Calculated properties

We ran PBE0-D3(BJ)/SMD//B3LYP-D4 on aqueous Si-Si bond cleavage of SiH(OH)-Si by water with NH₃ assisting, ten-atom silicon cage capped with H, edge site, as on the (100) face (cluster model) (3 added explicit waters, c(etchant) = 1 mol/L, associative path instead of the lowest path located) (remark: this method missed its lab check; the vibrations don't confirm a saddle) and found that its free energy of activation ΔG_act (25 °C, max. rise from reactants or any prior minimum) is 56.1 kJ mol⁻¹.

When F⁻-assisted H₂O₂ oxidation of the Si–H bond in Si(OH)₃-H in water (3 additional explicit waters, 1 M preassociated etchant, alternative (not the lowest) path, multistep oxidation) is calculated with LC-ωPBE-D3(BJ)/SMD//B3LYP-D4 (remark: this method missed its lab check), the free energy of activation ΔG_act (25 °C, max. rise from reactants or any prior minimum) is 127.6 kJ mol⁻¹.

When HF- and H₃O⁺-induced rupture of the Si-O linkage in the Si(CF₃)(OH)₂-OSiH₃ cluster (a model of a low-k film or a silane monolayer) in aqueous solution (3 additional explicit water molecules, 1 M preassociated etchant, associative pathway) is calculated with ωB97M-V/SMD//B3LYP-D4 (remark: this method missed its lab check), the free energy of activation ΔG_act (25 °C, max. rise from reactants or any prior minimum) is 37.5 kJ mol⁻¹ and the log10 of the reaction rate per bond in 1/s from the Eyring equation at 25 °C with the preassociated etchant complex at 1 M is 6.2.

When the aqueous cleavage of the Zn-O bond of Zn(OH)(H2O)2-OZn(OH)(H2O)2 (a cluster model of an oxide of In, Ga, Zn or Sn, such as IGZO or ITO) by HF2⁻ with NH4⁺ (3 additional H2O treated explicitly, pre-associated etchant at 1 mol dm⁻³, initial addition of the new group to the metal as an alternative to the lowest route found) is calculated with PBE0-D3(BJ)/SMD//B3LYP-D4 (remark: this method missed its lab check; the metal has fewer neighbors than in many solids, so may react far more easily than its film; the metal may hold too few waters; ωB97M-V's barriers on metals are below measured ones; forms with a further bridge, which can be much lower, were left out), the free energy of activation ΔG_act (25 °C, max. rise from reactants or any prior minimum) is 71.3 kJ mol⁻¹.

When the aqueous cleavage of the Si-O bond of Si(OH)2F-OH by H2F3⁻ (3 further explicit waters, etchant at 1 mol/L, associative path) is calculated with LC-ωPBE-D3(BJ)/SMD//B3LYP-D4 (remark: this method missed its lab check), the free energy of activation ΔG_act (25 °C, max. rise from reactants or any prior minimum) is 39.1 kJ mol⁻¹ and the log10 of the Eyring rate constant per bond (s⁻¹) at 25 °C and 1 M etchant is 5.9.

We ran ωB97M-V/SMD//B3LYP-D4 on the aqueous cleavage of the Zr-O bond of Zr(OH)3-OZr(OH)3 (a cluster model of ZrO2) by NH2OH (by its O) (3 further explicit waters, etchant at 1 mol/L, a path on which the metal first binds the new group) (remark: this method missed its lab check; the metal has fewer neighbors than in many solids, so may react far more easily than its film; the metal may hold too few waters; ωB97M-V's barriers on metals are below measured ones; forms with a further bridge, which can be much lower, were left out) and found that its free energy of activation ΔG_act (25 °C, max. rise from reactants or any prior minimum) is 53.9 kJ mol⁻¹ and its log10 of the Eyring rate constant per bond (s⁻¹) at 25 °C and 1 M etchant is 3.4.

When the aqueous cleavage of the Hf-N bond of HfF3-NHHf(OH)3 (a cluster model of the oxidised surface of a nitride of Hf) by F⁻ (3 further explicit waters, etchant at 1 mol/L, a path on which the metal first binds the new group) is calculated with PBE0-D3(BJ)/SMD//B3LYP-D4 (remark: this method missed its lab check; the metal has fewer neighbors than in many solids, so may react far more easily than its film; the metal may hold too few waters; ωB97M-V's barriers on metals are below measured ones; forms with a further bridge, which can be much lower, were left out), the free energy of activation ΔG_act (25 °C, max. rise from reactants or any prior minimum) is 91.5 kJ mol⁻¹ and the log10 of the Eyring rate constant per bond (s⁻¹) at 25 °C and 1 M etchant is -3.2.

When H₂O₂-mediated Zr–O bond scission in the ZrO₂ model cluster ZrF₃-OZr(OH)₃ in water without cleavage of the etchant's O–O bond (3 additional explicit waters, etchant concentration 1 mol L⁻¹, via initial coordination of the entering ligand to the metal, not the lowest route located) is calculated with ωB97M-V/C-PCM//B3LYP-D4 (remark: this method missed its lab check; the metal has fewer neighbors than in many solids, so may react far more easily than its film; the metal may hold too few waters; ωB97M-V's barriers on metals are below measured ones; forms with a further bridge, which can be much lower, were left out), the free energy of activation ΔG_act (25 °C, max. rise from reactants or any prior minimum) is 64.0 kJ mol⁻¹.

We ran PBE0-D3(BJ)/SMD//B3LYP-D4 on Mo–O scission by 2 HF(aq) in the MoO₂(OH)-OMoO₂OH cluster representing MoO₃ (microsolvated by 3 additional H2O, c(preassociated etchant) = 1 mol/L, entering ligand first adds to the metal center) (remark: this method missed its lab check; a lower path may exist; the metal has fewer neighbors than in many solids, so may react far more easily than its film; the metal may hold too few waters; ωB97M-V's barriers on metals are below measured ones; forms with a further bridge, which can be much lower, were left out) and found that its free energy of activation ΔG_act (25 °C, max. rise from reactants or any prior minimum) is 37.5 kJ mol⁻¹ and its log10 of the reaction rate per bond in 1/s from the Eyring equation at 25 °C with the preassociated etchant complex at 1 M is 6.2.

When the aqueous oxidation of the Ga-As bond of Ga(OH)2(H2O)-AsH2 (a cluster model of GaAs) by H2O2 with H3O⁺ (3 further explicit waters, etchant at 1 mol/L, its parts already together, an alternative to the lowest path found, one-step oxidation) is calculated with ωB97M-V/C-PCM//B3LYP-D4 (remark: this method missed its lab check; a closed shell was kept, though an open one is lower; probably too high, as this functional overestimates saddles with a long O-O bond; the metal has fewer neighbors than in many solids, so may react far more easily than its film; the metal may hold too few waters; ωB97M-V's barriers on metals are below measured ones), the free energy of activation ΔG_act (25 °C, max. rise from reactants or any prior minimum) is 111.6 kJ mol⁻¹.

We ran ωB97M-V/C-PCM//B3LYP-D4 on the aqueous-phase oxidation of the silicon–germanium bond in SiH₃-GeH₃ (a model cluster for SiGe) using H₂O₂ as the oxidant along with HF (3 more H2O in the explicit shell, preassociated etchant at 1 mol/L, alternative to the lowest route, oxidation in one elementary step) (remark: this method missed its lab check; ωB97M-V's barriers for Ge and SiGe are far above those from measured etch rates) and found that its free energy of activation ΔG_act (25 °C, max. rise from reactants or any prior minimum) is 142.0 kJ mol⁻¹.

When the aqueous cleavage of the Si-Si bond of SiH(OSiH3)(SiH3)-SiH3 (a cluster model of silicon's native oxide) by acid hydrolysis with H3O⁺ (explicit solvation by 3 extra waters, 1 molar etchant, direct channel, not via an adduct) is calculated with LC-ωPBE-D3(BJ)/SMD//B3LYP-D4 (remark: this method missed its lab check; probably too high, as the hydronium must stay beside the bond), the free energy of activation ΔG_act (25 °C, max. rise from reactants or any prior minimum) is 172.3 kJ mol⁻¹ and the log10 of the Eyring rate constant per bond (s⁻¹) at 25 °C and 1 M etchant is -17.4.

We ran ωB97M-V/SMD//B3LYP-D4 on Si–O bond cleavage in Si(OH)₃-OH via acid hydrolysis with H₃O⁺ in water (2 additional explicit water molecules, 1 M etchant, associative mechanism) (remark: this method missed its lab check; probably too high, as the hydronium must stay beside the bond) and found that its free energy of activation ΔG_act (25 °C, max. rise from reactants or any prior minimum) is 56.6 kJ mol⁻¹, its log10 of the Eyring rate constant per bond (s⁻¹) at 25 °C and 1 M etchant is 2.9 and its dilute-limit log k at 25 °C (k = second-order Eyring rate constant per bond in M⁻¹ s⁻¹) is 2.9.

We ran r²SCAN-D4/SMD//B3LYP-D4 on F⁻-induced Ti–O bond scission in the TiO₂ model cluster Ti(OH)₃-OTi(OH)₃ in water (2 additional explicit waters, etchant concentration 1 mol L⁻¹, via initial coordination of the entering ligand to the metal, not the lowest route located) (remark: this method missed its lab check; the metal has fewer neighbors than in many solids, so may react far more easily than its film; the metal may hold too few waters; ωB97M-V's barriers on metals are below measured ones; forms with a further bridge, which can be much lower, were left out) and found that its free energy of activation ΔG_act (25 °C, max. rise from reactants or any prior minimum) is 43.2 kJ mol⁻¹.

When the reaction in which HF, acting with the H₃O⁺ cation, splits the Zr–O bond of Zr(OSiH₃)₂(OH)–OSiH₃ (a cluster model of zirconium silicate) in water (3 additional H2O treated explicitly, pre-associated etchant at 1 mol dm⁻³, initial addition of the new group to the metal as an alternative to the lowest route found) is calculated with ωB97M-V/C-PCM//B3LYP-D4 (remark: this method missed its lab check; the metal has fewer neighbors than in many solids, so may react far more easily than its film; the metal may hold too few waters; ωB97M-V's barriers on metals are below measured ones; forms with a further bridge, which can be much lower, were left out), the free energy of activation ΔG_act (25 °C, max. rise from reactants or any prior minimum) is 24.2 kJ mol⁻¹.

We ran r²SCAN-D4/SMD//B3LYP-D4 on the aqueous cleavage of the Si-N bond of Si(NH2)2(OH)-NHSiH3 (a cluster model of silicon nitride) by HF2⁻ (1 further explicit water, etchant at 1 mol/L, associative path) (remark: this method missed its lab check; probably overstates the barrier, as another protonated group would leave first; with so few waters the barrier may be far off; ωB97M-V's Si-N barriers are far below those from measured etch rates) and found that its free energy of activation ΔG_act (25 °C, max. rise from reactants or any prior minimum) is 63.8 kJ mol⁻¹ and its log10 of the Eyring rate constant per bond (s⁻¹) at 25 °C and 1 M etchant is 1.6.

When Si(SiH₃)₃-Br + HF₂⁻ (Si-Br cleavage in water, cluster model of halogen-etched Si) (3 additional explicit water molecules, 1 M etchant, associative mechanism) is calculated with LC-ωPBE-D3(BJ)/SMD//B3LYP-D4 (remark: this method missed its lab check; rough, as its top isn't a saddle), the free energy of activation ΔG_act (25 °C, max. rise from reactants or any prior minimum) is 25.2 kJ mol⁻¹ and the log10 of the Eyring rate constant per bond (s⁻¹) at 25 °C and 1 M etchant is 8.4.

We ran ωB97M-V/SMD//B3LYP-D4 on the reaction Si(OH)₃-OTi(OH)₃ + HF (aqueous Si–O cleavage, Ti silicate cluster model) (3 additional explicit water molecules, 1 M etchant, associative mechanism) (remark: this method missed its lab check; the metal has fewer neighbors than in many solids, so may react far more easily than its film; the metal may hold too few waters; forms with a further bridge, which can be much lower, were left out) and found that its free energy of activation ΔG_act (25 °C, max. rise from reactants or any prior minimum) is 37.9 kJ mol⁻¹ and its log10 of the Eyring rate constant per bond (s⁻¹) at 25 °C and 1 M etchant is 6.2.

When the aqueous cleavage of the Hf-O bond of Hf(OH)F2-OHf(OH)3 (a cluster model of HfO2) by H3PO4 (3 further explicit waters, etchant at 1 mol/L, a second alternative to the lowest path found, a path on which the metal first binds the new group) is calculated with r²SCAN-D4/SMD//B3LYP-D4 (remark: this method missed its lab check; rough, as a constrained structure stands in for a saddle; the metal has fewer neighbors than in many solids, so may react far more easily than its film; the metal may hold too few waters; ωB97M-V's barriers on metals are below measured ones; forms with a further bridge, which can be much lower, were left out), the free energy of activation ΔG_act (25 °C, max. rise from reactants or any prior minimum) is 47.5 kJ mol⁻¹.

When rupture of the Ga-N linkage in the Ga(OH)₂(H₂O)-NHGa(OH)₂(H₂O) cluster (a model of GaN) by H₂O₂ with its O-O bond intact, in water (3 additional explicit waters, etchant concentration 1 mol/L, via initial coordination of the entering group to the metal) is calculated with ωB97M-V/C-PCM//B3LYP-D4 (remark: this method missed its lab check; the metal has fewer neighbors than in many solids, so may react far more easily than its film; the metal may hold too few waters; ωB97M-V's barriers on metals are below measured ones; forms with a further bridge, which can be much lower, were left out), the free energy of activation ΔG_act (25 °C, max. rise from reactants or any prior minimum) is 75.5 kJ mol⁻¹ and the log10 of the Eyring rate constant per bond (s⁻¹) at 25 °C and 1 M etchant is -0.4.

When Si–N bond cleavage by aqueous H₂F₃⁻ in the silicon nitride cluster model Si(OH)₂F-NHSiH₃ (3 added explicit waters, c(etchant) = 1 mol/L, associative path instead of the lowest path located) is calculated with ωB97M-V/SMD//B3LYP-D4 (remark: this method missed its lab check; ωB97M-V's Si-N barriers are far below those from measured etch rates), the free energy of activation ΔG_act (25 °C, max. rise from reactants or any prior minimum) is 45.1 kJ mol⁻¹.

When aqueous OH⁻ etching of the Si–O bond of Si(OH)₃-OC(O)CH₃ (cluster model of deposited SiO₂) (3 additional explicit water molecules, 1 M etchant, associative mechanism) is calculated with PBE0-D3(BJ)/SMD//B3LYP-D4 (remark: this method missed its lab check), the free energy of activation ΔG_act (25 °C, max. rise from reactants or any prior minimum) is 54.8 kJ mol⁻¹ and the log10 of the Eyring rate constant per bond (s⁻¹) at 25 °C and 1 M etchant is 3.2.

We ran PBE0-D3(BJ)/SMD//B3LYP-D4 on water attack on cluster-modeled SiO₂ (Si(OSiH₃)F₂-OSiH₃) with Si-O bond rupture in aqueous solution (no added explicit waters, c(etchant) = 1 mol dm⁻³, adduct-free direct pathway) (remark: this method missed its lab check) and found that its free energy of activation ΔG_act (25 °C, max. rise from reactants or any prior minimum) is 123.1 kJ mol⁻¹ and its log10 k (Eyring, per bond, k in s⁻¹, 25 °C, pure water) is -8.8.

When the aqueous oxidation of the Si-Si bond of SiHF-Si on an edge of a ten-atom cage cut from silicon and capped with H, as on a (100) face (a cluster model of silicon) by H2O2 with F⁻ (3 further explicit waters, etchant at 1 mol/L, its parts already together, multistep oxidation) is calculated with ωB97M-V/C-PCM//B3LYP-D4 (remark: this method missed its lab check; B3LYP-D4 and ωB97M-V disagree, so the saddle may be misplaced), the overall free-energy barrier ΔG‡ (25 °C, largest climb from the reactants or any earlier minimum, even an off-pathway one) is 63.2 kJ mol⁻¹ and the log10 of the reaction rate per bond in 1/s from the Eyring equation at 25 °C with the preassociated etchant complex at 1 M is 1.7.